Simulation summary

[PBE0-1/3+SOC] NaScS2O8 in P-3m1, No. 164: calculated minimum vertical band gap = 7.832 eV
[r2SCAN] MgTl2SiSe4 in I-42m: calculated minimum vertical band gap = 1.054 eV
[MGGAC] Ge2BiSbSe5 in Cm, No. 8, -1% axial strain in the [100] direction: calculated minimum vertical band gap = 0.556 eV
[DD-r²SCANH+SOC] LiYCl4 in C2/m, No. 12: calculated minimum vertical band gap = 7.252 eV
[evGW0@r²SCAN] Ca2BiI in R-3m, No. 166: calculated minimum vertical band gap = 1.957 eV
[HSE06] RbC in P-62m, No. 189, with the lattice vectors of CsC: calculated minimum vertical band gap = 4.564 eV
[DD-PBE0] SbGaO2S in P4mm: calculated minimum vertical band gap = 3.196 eV
[HSE06] Pb3Ge2SeTe4 in R3m, No. 160: calculated minimum vertical band gap = 0.812 eV, reciprocal of the direction-averaged inverse hole effective mass = 0.090 m_0